At the harmonic transition-state theory on rev-vdW-DF2 level, the formation of surface-bound Al(N(CH3)2)Cl and N(CH3)2 species from adsorbed Al(N(CH3)2)2Cl on the (110) face of CoAl terminated by aluminum and cobalt (remark: this method missed its lab check on barriers; the barrier may be far too high, as the path may not begin at the reactant's lowest pose) shows a log10 of the forward rate constant in s⁻¹ (200 °C) of 6.6, a log10 of the forward rate constant in s⁻¹ (300 °C) of 7.6, a log10 of the forward rate constant in s⁻¹ (400 °C) of 8.3, a log10 of the backward rate constant in s⁻¹ (300 °C, per site at unit coverages) of 7.0 and a log10 of the reaction probability per collision from the gas (300 °C) of 0.0. According to HSE06 (partly with r²SCAN force constants) + T-matrix and Boltzmann transport, boron vacancies in c-BN (q = -3, n_def = 1 × 10²⁰ cm⁻³, no scattering by free carriers) (remark: the same calculation in r2SCAN missed its lab check on dopants that give free carriers; the defect's scattering is probably a little low; a lower structure may have been missed; this charge state may not be the stable one) has a lattice thermal conductivity at 200 K of 965 W/(m K), a lattice thermal conductivity at 400 K of 364 W/(m K) and a lattice thermal conductivity at 600 K of 279 W/(m K). According to r²SCAN + T-matrix and Boltzmann transport, Er on the C site in 4H-SiC (4H polytype, quasi-cubic (k) C site, charge +3, Er relaxed off the site, like an interstitial beside a vacancy, no free-carrier scattering, 1e20 defects/cm³, averaged over directions) (remark: this method missed its lab check on dopants that give free carriers; the defect's scattering is probably a little low) has a reduction of the lattice thermal conductivity at 300 K of 78 % and an added thermal resistivity at 300 K of 8.4 m K/kW. At the PBEsol ΔSCF on r²SCAN+rVV10 geometries level, an I atom (in HHfI2O; bonded to Hf, and to Hf of the surface; accepting an H bond from O) of the adsorbed product of the step O-HfI3* + H2O → O-HfI2(OH)* + HI (earlier: HfI4 binds at O-H and loses I as HI) on hydroxyl-covered monoclinic HfO2(-111) with OH densities of 2.3 nm⁻² (terminal) and 2.3 nm⁻² (bridging) (coverage = 0.76/nm2) (remark: not checked against measurements; the product may have lower forms) shows a core-level I 3d5/2 binding-energy shift (relative to I bonded to Hf in gaseous HfI4) of -2.00 eV. At the HSE06 level, V_N near the Al2O3/GaN(0001) interface (3.5 Å into the GaN from interface 2, the N face, (000-1), of GaN against Al2O3, at a site bonded to 4 Ga, Fermi level at the VBM of GaN, against N2 molecules) (remark: one site in one model; not converged with the cell's size; not checked against measurements) shows a formation energy (charge +3) of -0.47 eV. At the r²SCAN+rVV10 level, the etch step (*Ge)2(*GeBr)GeBr + HBr(g) → (*Ge)(*GeBr)GeBr2 + *GeH (HBr breaking the Ge-Ge back bond) on (2×1)-reconstructed Ge(100) surface with each dimer atom capped by a single Br (1.28 nm² slab model) shows a length of the new Ge-Br bond in the product of 2.31 Å and a length of the new Ge-H bond in the product of 1.54 Å. At the rev-vdW-DF2 level, Ta(CH3O)(NH3)* isomerization to Ta(CH3OH)(NH2)* on ε-TaN(10-11) (N termination) (remark: this method missed its lab check) shows an activation barrier from the adsorbed reactant of 1.15 eV. At the r²SCAN + Boltzmann transport with a constant relaxation time level, Sn6Au4K (space group #70) (r²SCAN geometry, a < b < c setting) (remark: this method missed its lab check on Hall coefficients for a constant mean free path; so anisotropic that a polycrystal's value can lie far from the mean) shows an ordinary weak-field Hall coefficient at 295 K (negative if electron-like) (field along a) of 7.84 ×10⁻¹⁰ m³/C, an ordinary weak-field Hall coefficient at 295 K (negative if electron-like) (field along b) of 11.0 ×10⁻¹⁰ m³/C, an ordinary weak-field Hall coefficient at 295 K (negative if electron-like) (field along c) of 1.76 ×10⁻¹⁰ m³/C and an ordinary weak-field Hall coefficient at 295 K (negative if electron-like) (averaged over directions) of 6.88 ×10⁻¹⁰ m³/C. According to B2GP-PLYP-D3(BJ)//ωB97X-D3(BJ), the gas-phase dissociative electron attachment e⁻ + NiCl2(NCMe) → NiCl2⁻ + MeCN (NCMe: acetonitrile) (remark: not checked against measurements) has a thermochemical threshold energy at 0 K of -2.44 eV. At the rev-vdW-DF2 level, the reaction PO* → O* + P* on Al-terminated Al3Ti(110) (remark: not checked against measurements) shows a reaction energy (each species adsorbed separately) of -1.64 eV. At the RPBE level, Si_Ta-V_Ta pair in Ta2Si (space group #140) (remark: the same calculation in r2SCAN missed its lab check on diffusion in compounds) shows an effective formation energy (stoichiometric crystal at 300 °C) of 4.16 eV. According to scalar-relativistic r²SCAN, an isolated neutral Y–Cd atom pair (lowest unrestricted SCF solution located) has a net number of unpaired spins (2.2 Å apart) of 3, a net number of unpaired spins (2.4 Å apart) of 3 and a net number of unpaired spins (2.6 Å apart) of 3.